r2SCAN meta-GGA predicts that an additional lanthanum atom in the amorphous GeO<sub>2</sub> matrix (total cell charge 0, mean over cells of the lowest-energy site) (remark: this method missed its lab check; a learned potential made the glass; charge or spin leaves the guest in some cells) has a first-neighbour distance of the La atom of 2.18 Å. r2SCAN meta-GGA gives an interstitial La impurity in hydrogenated silicon carbonitride dielectric (amorphous SiCN:H, [H] = 21 at.%) (total cell charge 0, mean over cells of the lowest-energy site) (remark: this method missed its lab check; the glass is a bond-switching model; the guest binds to a flaw of the glass in some cells) a first-neighbour distance of the La atom of 2.30 Å. r2SCAN meta-GGA gives a-SiO<sub>2</sub> (low density) containing one interstitial La atom (total cell charge 0, mean over cells of the lowest-energy site) (remark: this method missed its lab check; the glass is a bond-switching model) a first-neighbour distance of the La atom of 2.16 Å.